{"formula": "TaNO", "sg": "C2/m, no. 12", "xc": "mBJ", "remark": "doubtful", "orientationally averaged effective hole mass (harmonic average) [m_0]": 1.447}
{"formula": "HfSn2S4Se2", "sg": "C2/m, no. 12", "case": "2D slab, 2 ML", "xc": "DFT-LDA", "remark": "doubtful: the gap is so narrow that the bands may be inverted", "orientationally averaged effective hole mass (harmonic average) [m_0]": 0.199}
{"formula": "tin(IV) oxide (SnO2)", "sg": "P-3m1, no. 164", "case": "2D slab, 3 ML", "xc": "r²SCAN", "remark": "doubtful", "orientationally averaged effective hole mass (harmonic average) [m_0]": 5.352}
{"formula": "BaSbSe2F", "sg": "P21/c, no. 14", "xc": "r2SCAN+rVV10", "remark": "doubtful: differences from other cells or methods may come from unequal k-meshes, smearings or other settings", "orientationally averaged effective hole mass (harmonic average) [m_0]": 2.049}
{"formula": "Ba4SrMg3Si4", "sg": "Pm", "xc": "LAK", "remark": "doubtful", "orientationally averaged effective hole mass (harmonic average) [m_0]": 0.809}
{"formula": "ordered SrSe0.25Te0.75", "sg": "Cmmm, no. 65", "xc": "DFT-LDA", "orientationally averaged effective hole mass (harmonic average) [m_0]": 0.380}
{"formula": "H2P2ZrO6", "sg": "P-3", "case": "sheet, 1 layer", "xc": "r2SCAN+D3(BJ)", "remark": "doubtful", "orientationally averaged effective hole mass (harmonic average) [m_0]": 6.508}
{"formula": "Al4Si2SeS", "sg": "I-4", "xc": "GGA-PBEsol", "orientationally averaged effective hole mass (harmonic average) [m_0]": 0.581, "Hill-averaged shear modulus GH [GPa]": 32.11, "Young's modulus (Voigt–Reuss–Hill average) [GPa]": 82.91, "maximum zone-centre vibrational frequency of the computational cell [cm^-1]": 467.4, "energy of mixing ΔE_mix (reference states: Al2SiS and Al2SiSe, both in space group I-42d) [meV per atom]": 2.973, "Voigt-Reuss-Hill Poisson ratio ν_VRH": 0.291}
{"formula": "KNaSr2Br6", "sg": "R3", "xc": "PBEsol+D3", "orientationally averaged effective hole mass (harmonic average) [m_0]": 1.012}
{"formula": "ordered SnS1.6Se0.4", "sg": "C2/m, no. 12", "case": "2D slab, 2 ML", "xc": "rVV10", "orientationally averaged effective hole mass (harmonic average) [m_0]": 0.471}
{"formula": "SnZnSSe", "sg": "R3m, no. 160", "case": "2D slab, 3 ML", "xc": "rSCAN", "orientationally averaged effective hole mass (harmonic average) [m_0]": 2.019}
{"formula": "germanium carbide (GeC)", "sg": "Cmc21, no. 36", "xc": "GFN1-xTB (tight binding)", "orientationally averaged effective hole mass (harmonic average) [m_0]": 0.525}
{"formula": "Al6S2OSe6", "sg": "Imm2, no. 44", "xc": "r²SCAN", "orientationally averaged effective hole mass (harmonic average) [m_0]": 1.982, "energy of mixing ΔE_mix (reference states: Al2SSe2 and Al2OSe2, both in space group Imm2) [meV per atom]": 0.668}
{"formula": "Ba2SnTe3", "sg": "P-3m1, no. 164", "xc": "r2SCAN+SOC", "remark": "doubtful", "orientationally averaged effective hole mass (harmonic average) [m_0]": 0.439}
{"formula": "La2InGaO6", "sg": "P21/c", "xc": "GGA-PBEsol", "remark": "doubtful", "orientationally averaged effective hole mass (harmonic average) [m_0]": 3.132}
{"formula": "Ag2Zn2TeO6", "sg": "C2/m, no. 12", "xc": "r2SCAN+D3(BJ)", "orientationally averaged effective hole mass (harmonic average) [m_0]": 1.529}
{"formula": "ordered MoOI0.5Cl3.5", "sg": "P1, no. 1", "xc": "mTASK", "remark": "doubtful", "orientationally averaged effective hole mass (harmonic average) [m_0]": 3.632}
{"formula": "ordered CaBiO2I0.25Br0.25Cl0.5", "sg": "Cm, no. 8", "xc": "r²SCAN", "orientationally averaged effective hole mass (harmonic average) [m_0]": 1.816}
{"formula": "HfSn3S5Se3", "sg": "Pm, no. 6", "xc": "r2SCAN+D3(BJ)", "remark": "doubtful", "orientationally averaged effective hole mass (harmonic average) [m_0]": 0.444}
{"formula": "Sc2C3N6", "sg": "R32, no. 155", "xc": "TASK", "orientationally averaged effective hole mass (harmonic average) [m_0]": 0.992}
{"formula": "Rb2CaBr4", "sg": "C2/m, no. 12", "xc": "DFT-LDA", "orientationally averaged effective hole mass (harmonic average) [m_0]": 0.865, "Hill-averaged shear modulus GH [GPa]": 12.37, "Young's modulus (Voigt–Reuss–Hill average) [GPa]": 31.35, "Voigt-Reuss-Hill Poisson ratio ν_VRH": 0.267, "vL (polycrystal) [km/s]": 3.157}
{"formula": "AgGaP2S6", "sg": "C2, no. 5", "xc": "DFT-LDA", "orientationally averaged effective hole mass (harmonic average) [m_0]": 0.832}
{"formula": "elemental selenium (Se)", "sg": "C2221, no. 20", "xc": "HSE06+D3(BJ)", "orientationally averaged effective hole mass (harmonic average) [m_0]": 0.842, "experimental value": "Se (trigonal, P3121): hole mass = 1.4 m_e (density-of-states)"}
{"formula": "diniobium pentoxide (Nb2O5)", "sg": "P21/m, no. 11", "xc": "r2SCAN+rVV10", "remark": "doubtful", "orientationally averaged effective hole mass (harmonic average) [m_0]": 2.863}